{"formula": "rutile GeO2 (P42/mnm) doped with Sb on 2.08% of the Ge sites (7.5×10²⁰ cm⁻³)", "case": "periodic array of neutral dopants, at the undoped r2SCAN lattice", "xc": "r²SCAN", "remark": "not checked against measurements", "SOC-induced change in EF − E_CBM (undoped host, rigid-band approximation, same electron concentration) [eV]": 0.000}
{"formula": "germanium-doped BP (F-43m) with a dopant concentration of 6.7×10²⁰ atoms/cm³ (1.56% of the phosphorus replaced)", "case": "periodic array of neutral dopants, at the undoped r2SCAN lattice", "xc": "r²SCAN", "remark": "not checked against measurements", "change in the Fermi level's distance below the VBM on including SOC (rigid bands of the undoped host holding as many holes) [eV]": 0.013}